Calculated properties

Au6ZnCu2 (P-1)
functional: PBEsol+D3(BJ)
remark: doubtful: it includes the strain energy of another functional's geometry
heat of formation: -0.09 eV/atom

Cu2SnTe3 (Imm2), +0.8% biaxial strain in the (001) plane
functional: r2SCAN
lowest zone-center optical phonon frequency (negative if imaginary): 47.97 cm^-1

AgCuAl6 (Fm-3m)
functional: r2SCAN-L
remark: doubtful
mean density of states in a window of roughly ±0.2 eV centred on EF: 0.409 states/eV per atom

HfTa2C2 (Immm)
functional: SCAN+rVV10
heat of formation: -0.74 eV/atom

Hf4Al2SiGe3 (Cm)
functional: SOGGA
mean density of states in a window of roughly ±0.4 eV centred on EF: 0.385 states/eV per atom
enthalpy of mixing ΔH_mix from the Immm end members Hf2AlSi2 and Hf2AlGe2: 3.237 meV/atom

delafossite AgAlO2 (R-3m), -1% biaxial strain in the (0001) plane
functional: r2SCAN
strain perpendicular to the (0001) plane: 0.264 %

corundum-type In2O3 (R-3c), +0.75% biaxial strain in the (11-20) plane
functional: PBEsol
lowest zone-center optical phonon frequency (negative if imaginary): 120.3 cm^-1

AgH2N (P-421m)
functional: r2SCAN+D3(BJ)
remark: doubtful
harmonic average of the effective mass of holes over crystal directions: 2.040 m0

Sn2O3 (ditin trioxide) (C2/m), -2% biaxial strain in the (001) plane
functional: rVV10
lowest zone-center optical phonon frequency (negative if imaginary): 65.59 cm^-1

VSe2 (vanadium(IV) selenide) (R3m), at 3 GPa
functional: PBEsol+SOC
magnetic moment: 0.25 μB/atom

FeAlH6 (R-3)
functional: r2SCAN
lowest zone-center optical phonon frequency (negative if imaginary): 198.4 cm^-1

KTlTeSe4 (Cm), +2.4% biaxial strain in the (001) plane
functional: r2SCAN
maximum first-shell bond length around thallium: 3.923 Å
strain perpendicular to the (001) plane: -1.812 %

MgScAlS4 (Imma)
functional: r2SCAN
heat of formation: -1.73 eV/atom

Pd2PtSn (P4/mmm), -3% biaxial strain in the (001) plane
functional: vdW-DF2
mean Fermi velocity ⟨vF⟩: 2.282 10⁵ m/s
strain-induced change in total energy: 17.26 meV/atom
half-trace of the in-plane stress tensor (compression negative): -5.274 GPa

Li2InGaSe4 (I-42m)
functional: PBEsol
electron effective mass: 0.16 m0

Ru2NiAl3 (P-3m1), at 2.5 GPa
functional: WC+SOC
mean density of states in a window of roughly ±0.2 eV centred on EF: 0.231 states/eV per atom

Y6C3Se2S (C2/m), at 3 GPa
functional: LDA
mean density of states in a window of roughly ±0.4 eV centred on EF: 0.154 states/eV per atom

Nb7Au (P4/mmm), at 8 GPa
functional: GFN1-xTB (tight binding)
V/N: 16.9 Å^3/atom

orthorhombic caesium lead bromide, -2.4% uniaxial strain along [100]
functional: r2SCAN
a-axis length: 9.615 Å
lattice parameter b: 4.655 Å
lattice parameter c: 17.05 Å
density ρ: 5.046 g/cc
mean nearest-neighbour distance: 3.110 Å
minimum first-shell distance around Pb: 2.863 Å
measured: CsPbBr3 (perovskite, Pnma): a = 5.874 Å (on the paper's own axes); unstrained CsPbBr3 (orthorhombic, Pnma): density 4.86 g/cm³

PbZnSSe (P3m1)
functional: PBEsol
remark: without LO-TO splitting
highest optical phonon frequency at Γ: 318 cm^-1

La3Y3Li3Mg2Al (Imm2), on the lattice of La3Y3Zn3Mg2Al
functional: PBEsol
mean density of states in a window of roughly ±0.4 eV centred on EF: 1.105 states/eV per atom

Cd2GeSiAs2P2 (C2)
functional: r2SCAN
remark: doubtful
static εr: 13.8

rhombohedral LaFeO3 (R-3c), -3% uniaxial strain along [0001]
functional: optB86b-vdW
theoretical electronic band gap: 0.00 eV

Li9NTe3 (Pm-3m)
functional: PBEsol
harmonic average of the effective mass of holes over crystal directions: 0.493 m0
shear modulus (VRH average): 27.59 GPa
Young's modulus E in the Hill approximation: 66.13 GPa
second-order elastic constant C11: 67.20 GPa
second-order elastic constant C12: 21.19 GPa

VGaRu2 (P4/mmm)
functional: HSE12s
bulk modulus B0: 276 GPa

Rh3AsP (I212121), +0.8% biaxial strain in the (100) plane
functional: r2SCAN
mean density of states in a window of roughly ±0.2 eV centred on EF: 0.474 states/eV per atom
strain-induced change in total energy: 1.851 meV/atom
half-trace of the in-plane stress tensor (compression negative): 2.517 GPa

zinc-blende SiGe (F-43m), at 1.5 GPa
functional: PET-OMAD-S (machine-learned potential)
polycrystalline longitudinal elastic wave velocity vl: 6.015 km s⁻¹
transverse sound velocity vt of the polycrystalline aggregate: 3.400 km s⁻¹
elastic-constant Debye temperature TD: 409.2 K

NiAs-type aluminum monophosphide (P63/mmc)
functional: PBEsol
lowest zone-center optical phonon frequency (negative if imaginary): 188.4 cm^-1

LaIr2B2N (I4/mmm)
functional: HSE03
remark: without LO-TO splitting
highest optical phonon frequency at Γ: 1100 cm^-1

NaYAs2O7 (C2)
functional: DD-RSH-CAM
theoretical electronic band gap: 8.33 eV

NaMgAsO4 (I-4)
functional: HISS
theoretical electronic band gap: 6.88 eV

Cs2ZrCl6 (caesium zirconium chloride) (P-3m1), +0.5% uniaxial strain along [1-100]
functional: HSE06
lowest zone-center optical phonon frequency (negative if imaginary): 34.88 cm^-1